Computed values

PBE gives rhombohedral Br1 Cl1 Cs2 (R$\bar{3}$m, no. 166) a shear modulus (Hill average) of 5.55 GPa, a Young's modulus (Hill average) of 14.29 GPa, an elastic constant C11 of 18.13 GPa, an elastic constant C12 of 6.65 GPa and an elastic constant C13 of 8.79 GPa. MACE-MPA-0 (machine-learned potential) predicts that rhombohedral Al1 Bi1 Ga1 O6 Sc1 (R3, no. 146) has a shear modulus (Hill average) of 67.55 GPa, a Young's modulus (Hill average) of 174.5 GPa, an elastic constant C11 of 276.7 GPa, an elastic constant C12 of 133.9 GPa, an elastic constant C13 of 70.02 GPa and an elastic constant C33 of 194.8 GPa. PET-MAD-S 1.6+D3(BJ) (machine-learned potential) predicts that rhombohedral In2 S1 Se1 (R3m, no. 160) has a shear modulus (Hill average) of 16.65 GPa, a Young's modulus (Hill average) of 42.51 GPa, an elastic constant C11 of 75.41 GPa, an elastic constant C12 of 26.77 GPa, an elastic constant C13 of 14.10 GPa and an elastic constant C33 of 41.19 GPa. PBE predicts that orthorhombic Al1 In1 O3 (Imma, no. 74) has a shear modulus (Hill average) of 98.94 GPa and a Young's modulus (Hill average) of 251.1 GPa. SevenNet-l3i5 (machine-learned potential) gives W3GeSi5 (Fmm2) a shear modulus (Hill average) of 97.39 GPa and a Young's modulus (Hill average) of 254.9 GPa. MACE-MPA-0 (machine-learned potential) gives orthorhombic Ga1 In3 P1 Sb3 (Amm2, no. 38) a shear modulus (Hill average) of 19.06 GPa, a Young's modulus (Hill average) of 50.00 GPa, a highest zone-centre vibration of the computed cell of 275.1 cm⁻¹, an energy of mixing from Ga4PSb3 and In4PSb3 in the Amm2 structure of 30.30 meV/atom, a Poisson's ratio (Hill average) of 0.312 and a Vickers hardness (empirical estimate) of 2.878 GPa. PET-MAD-S 1.6 (machine-learned potential) predicts that L10 AgAu (P4/mmm, no. 123) has a shear modulus (Hill average) of 27.66 GPa, a Young's modulus (Hill average) of 76.25 GPa and an energy of mixing from Au and Ag in the Fm-3m structure of -51.97 meV/atom. LDA gives alpha-Bi$_2$Se$_3$ a shear modulus (Hill average) of 29.31 GPa, a Young's modulus (Hill average) of 74.07 GPa, an elastic constant C11 of 101.4 GPa, an elastic constant C12 of 29.99 GPa, an elastic constant C13 of 37.56 GPa and an elastic constant C33 of 64.84 GPa. In the lab, Bi2Se3 (R-3m) shows a Young's modulus of 110.2 GPa (Se-deficient, Bi-rich, c-axis-oriented film on InP(111), nanoindentation). PBEsol gives cubic Cd3 Hg1 Te4 (P$\bar{4}$3m, no. 215) a shear modulus (Hill average) of 13.86 GPa, a Young's modulus (Hill average) of 37.42 GPa, an energy of mixing from HgTe and CdTe in the F-43m structure of 3.371 meV/atom, a Poisson's ratio (Hill average) of 0.350, a longitudinal speed of sound in a polycrystal of 3.076 km/s and a transverse speed of sound in a polycrystal of 1.478 km/s. PET-MAD-S 1.6 (machine-learned potential) gives tetragonal Cd3 In1 Pt2 Zn2 (I4mm, no. 107) a shear modulus (Hill average) of 21.64 GPa, a Young's modulus (Hill average) of 60.58 GPa, a highest zone-centre vibration of the computed cell of 201.2 cm⁻¹, an energy of mixing from PtCd2Zn and PtIn2Zn in the P4/mmm structure of -18.57 meV/atom, a Poisson's ratio (Hill average) of 0.400 and a longitudinal speed of sound in a polycrystal of 3.362 km/s. MACE-MPA-0 (machine-learned potential) predicts that cubic Hg3 Li4 Mg1 (Im$\bar{3}$m, no. 229) has a shear modulus (Hill average) of 16.01 GPa, a Young's modulus (Hill average) of 40.34 GPa, a highest zone-centre vibration of the computed cell of 345.9 cm⁻¹, an energy of mixing from LiHg and LiMg in the Pm-3m structure of -10.75 meV/atom, a Poisson's ratio (Hill average) of 0.260 and a longitudinal speed of sound in a polycrystal of 2.581 km/s. MACE-MPA-0 (machine-learned potential) predicts that triclinic Al3 Ge1 Pd1 Pt3 (P1, no. 1) has a shear modulus (Hill average) of 49.84 GPa, a Young's modulus (Hill average) of 135.1 GPa, a highest zone-centre vibration of the computed cell of 282.5 cm⁻¹, an energy of mixing from Pd4Al3Ge and Pt4Al3Ge in the R3 structure of -17.70 meV/atom, a Poisson's ratio (Hill average) of 0.356 and a longitudinal speed of sound in a polycrystal of 4.342 km/s.